Computed values

Task: estimate the HSEsol result for Si substituting for Ga in In3GaTeSe3 (space group P3m1) (1 in 4) (remark: doubtful: the step to a band edge, which was taken from another method's bands, may not hold here).
Answer: calculated E_LUMO − E_HOMO 0.000 eV

Measurements on GeO2 (rutile, P42/mnm) find a band gap of 4.68 eV.
Task: estimate the mBJ result for GeO2 (space group I41/amd).
Answer: calculated maximum gap around the Fermi energy 3.875 eV and calculated E_LUMO − E_HOMO 3.875 eV

Task: estimate the vdW-DF-C09 result for a substitutional manganese impurity at the tantalum site in cubic ordered Ta₀.₅Nb₀.₅Cr₂ (space group F4̄3m) (sublattice concentration 1/4).
Answer: electronic DOS in a window of about ±0.4 eV centered on the Fermi energy 0.981 states/eV per atom, spin polarisation in the vicinity of the Fermi level 4.63 %, net spin magnetisation per cell 3.915 μB and highest spin moment of any atom 2.762 μB

Task: estimate the r2SCAN meta-GGA result for the neutral indium self-interstitial in rhombohedral ordered In₀.₅Al₀.₅Sb (space group R3m) (28-atom host supercell, chemical potentials taken from the elemental phases) (remark: doubtful).
Answer: defect formation energy 2.1 eV

Q: What does PET-OMat-S (machine-learned potential) give for monoclinic Ti₃TaGe₂Si₆ (space group C2)?
A: The formation energy from the elements is -0.5 eV per atom.

When CdF2 (fluorite, Fm-3m) is measured, the electron affinity is 4 eV (single crystal, photoemission yield).
Task: estimate the DFT (PBE) result for fluorite cadmium fluoride (110) (space group Fm3̄m) (7.5 Å slab).
Answer: electron affinity (EA) 4.4 eV

Q: What does MACE-MPA-0 (machine-learned potential) give for SnGeSi2O8 (space group C2)?
A: The Voigt–Reuss–Hill shear modulus is 24.59 GPa, the Young's modulus (Voigt–Reuss–Hill average) is 50.40 GPa, the ω_max(Γ) of the simulation cell is 1042 cm^-1 and the enthalpy of mixing ΔH_mix from the C2221 end members GeSiO₄ and SnSiO₄ is -0.806 meV atom⁻¹.

Experiment gives undoped ZnO (hexagonal) a band gap of 3.3 eV (4 K, direct).
Q: What does HSE06@PBE give for a substitutional sulfur impurity at the oxygen site in B1 zinc oxide (sublattice concentration 1/16)?
A: The calculated maximum gap around the Fermi energy is 2.169 eV and the calculated E_LUMO − E_HOMO is 2.169 eV.

Task: estimate the DFT (PBE) result for the neutral nitrogen vacancy (site 5 of 8) in monoclinic GeSi₂N₄ (space group Pm) (28 atoms per supercell) (remark: doubtful).
Answer: net spin magnetisation per cell 0.218 μB and highest spin moment of any atom 0.032 μB

Task: estimate the PBE+D4 result for rhombohedral ordered CdS₀.₅Se₀.₅ (112̄0) (space group R3m) (8.4 Å slab) (remark: doubtful: it includes the strain energy of another functional's geometry).
Answer: specific surface energy 0.5 J m-2

Q: What does DFT (PBE) give for a (101̄0) surface slab of cadmium telluride (roughly 12 Å in thickness, outermost Te sites occupied by Se)?
A: The electron affinity (EA) is 4.4 eV.

Q: What does DFT-LDA give for the (11-20) surface of Mg2PBr (space group R3m) (16.9 Å film)?
A: The VBM depth below vacuum is 5.2 eV.

Q: What does PBE+D3 give for tetragonal ordered Cs₀.₅Li₀.₅Br (100) (space group P4/nmm) (10.5 Å slab) (remark: doubtful: it includes the strain energy of another functional's geometry)?
A: The specific surface energy is 0.3 J m-2.

Task: estimate the r2SCAN meta-GGA result for Li8Ag4BiSb3 (space group P-43m).
Answer: formation energy from the elements -0.5 eV per atom

Q: What does DFT (PBE) give for a (101) film of TiH2 (about 8 Å thick)?
A: The calculated electronic band gap is 0.0 eV.

Task: estimate the SevenNet-0 (machine-learned potential) result for rhombohedral Zn₄PdAg₃ (space group R3̄m).
Answer: formation energy from the elements -0.2 eV per atom

Experiment gives Ti (phase not stated) a mean surface energy of 1.69 J/m² (solid-vapor, at the melting point).
Q: What does vdW-DF-cx give for cubic titanium (111) (space group Fm3̄m) (19.0 Å slab) (remark: doubtful: it includes the strain energy of another functional's geometry)?
A: The specific surface energy is 2.1 J m-2.

Q: What does r²SCANh+D4 give for a two-dimensional structure of β-indium monoselenide (1L nanosheet)?
A: The VBM depth below vacuum is 6.6 eV.

Q: What does DFT (PBEsol) give for the (100) surface of SnGeO4 (space group Pmn21) (4.6 Å film)?
A: The specific surface energy is 1.9 J m-2.

Q: What does r2SCAN meta-GGA give for orthorhombic ordered GaAs₀.₄Sb₀.₆ (space group Imm2)?
A: The a is 4.213 Å, the b-axis lattice constant is 21.07 Å, the unit-cell edge length c is 5.925 Å, the ρ is 5.455 g/cc, the avg. NN distance rNN is 2.529 Å and the shortest interatomic distance is 2.465 Å.

Q: What does RPBE give for a substitutional selenium impurity at the tellurium site in cubic indium monotelluride (space group Fm3̄m) (sublattice concentration 1/16) (remark: doubtful: it includes the strain energy of another functional's geometry)?
A: The ΔE_sub is -0.2 eV.

Q: What does SevenNet-0 (machine-learned potential) give for a substitutional oxygen impurity at the nitrogen site in orthorhombic boron nitride (space group Fmm2) (+0.75% (010) epitaxial strain, dopant fraction 1/12) (remark: doubtful: it includes the strain energy of another functional's geometry)?
A: The ΔE_sub is -0.3 eV.

Task: estimate the DFT (PBEsol) result for trigonal Ga₂AlAs₃ (112̄0) (space group P3m1) (10.0 Å slab).
Answer: VBM depth below vacuum 5.1 eV

Q: What does PBE+D2 give for monoclinic Zn₆TeSO₄ (space group Cm) (remark: doubtful: it includes the strain energy of another functional's geometry)?
A: The formation energy from the elements is -1.1 eV per atom.